First-principles data

LDA gives ScAsO3 in #160 a c13 of 61.76 GPa, a c33 of 98.88 GPa, a c44 of 25.22 GPa, a polycrystalline Poisson's ratio ν (Hill average) of 0.349, an aggregate compressional wave velocity VP of 5.944 km/s and an isotropic aggregate VS of 2.865 km/s.

PBEsol gives Li5NaSe6 in #155 a formation energy of -0.86 eV atom⁻¹.